First-principles data

With a learned potential, on slabs that it relaxed and DFT didn't, we obtain for MgNa2Se4Sn (No. 125) (face: (0 0 1)) a weighted surface energy ⟨γ⟩ from the Wulff construction (slabs optimised with an ML potential, not with DFT) of 0.35 J m⁻², an area fraction of the dominant facet family in the Wulff shape (MLIP-relaxed slabs, no DFT relaxation) of 32 %, a Wulff shape flatness (MLIP-relaxed slabs, no DFT relaxation) of 1, a Wulff shape elongation (MLIP-relaxed slabs, no DFT relaxation) of 2.96, a Wulff particle sphericity Ψ (surface slabs relaxed by a machine-learning force field, not DFT) of 0.84 and a Wulff area fraction of {001} from slabs relaxed with a machine-learned potential and not with DFT of 0.00 %.
Calculations on Zn2AuAlTe4 (I-42m) with r2SCAN yield a magnetization M of 0.0 Bohr magnetons per atom.
Calculations on BiLa3S3 (No. 198) with r²SCAN+rVV10 yield a ΔEf of -2.1 eV per atom.
With r2SCAN, we obtain for LaPt (Pnma) a V/N of 25 A^3/atom.